Calculations on HgTcO<sub>4</sub>F in C2/m, no. 12 with r2SCAN+rVV10 shifted to the HSE06 gap yield an index of refraction at 589 nm for light polarized perpendicular to the ab-plane of 2.02, a b-axis refractive index at 589 nm of 2.05 and an a-axis refractive index at 589 nm of 2.09.